Task: estimate the r2SCAN result for the (100) surface of CaTaO2N [Pmc21] (ending in half a plane of CaO over O, from the bulk band edges).
Answer: ionisation energy 4.51 eV

Q: What does r2SCAN give for the (10-10) SrAs2O6 surface [P-31m] (outermost layer 2 O, subsurface As, from the bulk band edges)?
A: The ionisation energy is 8.96 eV.

Task: estimate the HSE06 result for the (110) In4GeS4 surface [Pa-3] (outermost layer a half layer of In2Ge2S2, subsurface In, from the bulk band edges).
Answer: ionisation energy 6.31 eV

Task: estimate the r2SCAN result for the (210) rock-salt sodium chloride surface [Fm-3m] (outermost layer NaCl, subsurface NaCl, from the bulk band edges).
Answer: ionisation energy 7.03 eV
Measurements on NaCl (Fm-3m) find an ionisation energy of 9 eV.

Q: What does r2SCAN give for the (001) Sr4Hf3SnO12 surface [P-1] (outermost layer Sr2O2, subsurface 2 O and 2 Hf, from the bulk band edges)?
A: The ionisation energy is 4.37 eV.

Q: What does r2SCAN give for the (100) Ba4Zr3O10 surface [I4/mmm] (outermost layer Ba4Zr3O10, subsurface Ba4Zr3O10, from the bulk band edges)?
A: The ionisation energy is 4.63 eV.

Q: What does r2SCAN+rVV10 give for the (010) surface of Cd3TeS2 [Fdd2] (ending in S over Cd2Te, from the bulk band edges)?
A: The ionisation energy is 5.94 eV.

Q: What does HSE06 give for the (131) Na2PdO3 surface [C2/m] (outermost layer O, subsurface Na2PdO, from the bulk band edges)?
A: The ionisation energy is 5.79 eV.

Q: What does r2SCAN+rVV10 give for the (100) ordered MgTe0.75S0.25 surface [Pmn2_1] (outermost layer Mg2TeS, subsurface Mg, from the bulk band edges)?
A: The ionisation energy is 6.01 eV.

Q: What does r2SCAN+rVV10 give for the (112) surface of Sr5Sb3F [I4/mcm] (ending in half a plane of Sr2F2 over Sr, from the bulk band edges)?
A: The ionisation energy is 2.50 eV.

Q: What does r2SCAN give for the (111) anti-bixbyite calcium nitride surface (outermost layer 3 Ca, subsurface 3 Ca and 3 Ca, from the bulk band edges)?
A: The ionisation energy is 2.48 eV.

Q: What does r2SCAN+U give for the (10-10) BaZnMnF6 surface [P312] (outermost layer 2 F, subsurface Mn, from the bulk band edges)?
A: The ionisation energy is 5.87 eV.

Q: What does HSE06 give for the (210) surface of NaH (sodium hydride) [Fm-3m] (outermost layer NaH, subsurface NaH, from the bulk band edges)?
A: The ionisation energy is 5.03 eV.

Task: estimate the HSE06 result for the (100) surface of K2MoOCl5 (potassium oxopentachloromolybdate(V)) [Pnma] (outermost layer a half layer of O2Cl2, subsurface Mo, 2 Cl, 2 K, Cl, 2 Cl, Cl, 2 K, 2 Cl, Mo and O2Cl2, from the bulk band edges).
Answer: ionisation energy 7.42 eV

Q: What does HSE06 give for the (102) Ca3MgO4 surface [Pmmm] (outermost layer Ca3MgO4, subsurface Ca3MgO4, from the bulk band edges)?
A: The ionisation energy is 5.11 eV.

Q: What does HSE06 give for the (110) chalcopyrite-type LiPN2 surface (outermost layer N, subsurface LiP, from the bulk band edges)?
A: The ionisation energy is 7.43 eV.